Simulation summary

DFT (r2SCAN) predicts that In5Sn in R32 has a mean Bader basin volume (In) of 26.1 Å³ and a mean Bader basin volume (Sn) of 29.0 Å³.
DFT (r2SCAN) predicts that L12 MnPd3 in Pm-3m has a mean Bader basin volume (Mn) of 10.8 Å³ and a mean Bader basin volume (Pd) of 16.2 Å³.
DFT (r2SCAN) predicts that Cr3Ni7 in C2/m has a mean Bader basin volume (Cr) of 9.9 Å³ and a mean Bader basin volume (Ni) of 11.6 Å³.
DFT (r2SCAN) gives Ca2MgPt2 in C2/c a mean Bader basin volume (Ca) of 14.6 Å³, a mean Bader basin volume (Mg) of 9.5 Å³ and a mean Bader basin volume (Pt) of 36.4 Å³.